{"compound": "aqueous-phase [SbF2(OH)4]−", "system": "octahedral, spin multiplicity 1", "method": "ωB97M-V/SMD//B3LYP-D4 with no outer waters", "antimony–fluorine Wiberg bond order (WBO)": 0.45, "minimum antimony–hydroxide Wiberg bond index": 0.59, "maximum antimony–hydroxide bond order (Wiberg)": 0.61}